Calculated properties

With DFT (r2SCAN), we obtain for Hf₃Ni₂AuZn₃ (space group P-62m) an ε_2^inter(0.5 eV) of 64, an ε_2^inter(0.75 eV) of 39, an ε_2^inter(1 eV) of 21, an ε_2^inter(1.25 eV) of 16, an ε_2^inter(1.5 eV) of 19 and an ε_2^inter(2 eV) of 28.